{"formula": "Zr diffusion along the Rh(111)/O-terminated α-quartz SiO₂(0001) coincidence interface", "case": "matched at 13:4 surface cells, rotated by 13.9°, SiO2 strained by -1.5% and -1.5%", "xc": "RPBE", "remark": "the same calculation in r2SCAN missed its lab check; an idealized interface; metastable, as the host can rebuild around the defect", "migration energy of the Zr–vacancy pair on Rh sites along [-101] [eV]": 2.10, "migration energy of the Zr–vacancy pair on Rh sites along [1-21] [eV]": 2.10, "Zr interstitial(cy) migration barrier along [-101] [eV]": 1.65, "Zr interstitial(cy) migration barrier along [1-21] [eV]": 1.65}